Simulation summary

- Li₆VSbO₈ in P2, monoclinic: PBEsol V/N 8.9 Å³/atom
- Ag₄Zn in C2/m, monoclinic, point defect In_Zn, 1 in every 7 substituted: vdW-DF electronic density of states near the Fermi level (within about 0.4 eV) 0.256 states/eV per atom
- BeHgZn₃Te₅(100) slab in Imm2, orthorhombic, 6.4 Å thick film: N12 E_vac − E_VBM 4.71 eV
- YRuZn₂ in I4/mmm, tetragonal: PET-OMat-S (machine-learned potential) formation energy -0.27 eV per atom
- FeNi₂GeO₆ in R3, rhombohedral: PBEsol electronic density of states near the Fermi level (within about 0.4 eV) 0.403 states/eV per atom, degree of spin polarisation around EF -35.38 %, maximum site-projected spin moment 3.686 μ_B
- CrTi₂TaN₄ in P2/m, monoclinic: r2SCAN electronic density of states near the Fermi level (within about 0.4 eV) 0.472 states/eV per atom, degree of spin polarisation around EF 13.82 %, maximum site-projected spin moment 2.525 μ_B
- Ti₂WMoS₈ in Imm2, orthorhombic, neutral point defect W_Ti, 24-atom simulation cell: HSE06+D3(BJ) (remark: doubtful: the average over energy may be far from the value at the Fermi level itself, and can even change the other way) electronic density of states near the Fermi level (within about 0.4 eV) 0.211 states/eV per atom
- KAl₂NbO₆(001) slab in C2/c, monoclinic, 8.5 Å thick film: HISS+SOC electron affinity 2.67 eV
- Mg₄CuIn in C2/c, monoclinic, point defect Li_Mg (13-fold site), 1 in every 16 substituted: r2SCAN electronic density of states near the Fermi level (within about 0.4 eV) 0.333 states/eV per atom
- Cu₅Sb(010) slab in C2/m, monoclinic, 5.6 Å thick film: r2SCAN vacuum work function 4.56 eV
- Mg₂NiO₄ in Imma, orthorhombic, point defect Pd_Ni, 1 in every 8 substituted: r²SCAN+rVV10 energy of substitution 0.92 eV
- Nb₂WMo₆(100) slab in C2/m, monoclinic, 18.2 Å thick film: r2SCAN vacuum work function 3.91 eV
- Pd₃Pt₉Al₄ in Amm2, orthorhombic: PET-OMat-S (machine-learned potential) polycrystalline transverse sound velocity 2.122 km s⁻¹, elastic Debye temperature θD 287.8 K
- TaNbPd in P4/nmm, tetragonal: MACE-MPA-0 (machine-learned potential) (remark: without LO-TO splitting) top zone-centre optical mode 218 cm^-1
- CaAlAsO in P63mc, neutral O vacancy, 32-atom cell, from the pure elements: r2SCAN ΔEf 6.01 eV
- C49 hafnium digermanide(100) slab, 9.5 Å thick film: HSE06 (remark: doubtful: it includes the strain energy of another functional's geometry) γ_surf 1.76 J m-2